Hf5Ga2Sb (Fmmm), neutral Hf interstitial, 32-atom cell, from the pure elements by r²SCAN => formation energy E_f 4.03 eV
CaHI, substitutional Sr impurity at the Ca site in a sheet, doped with 12.5% strontium by PBEsol => ionization potential (IP) 6.51 eV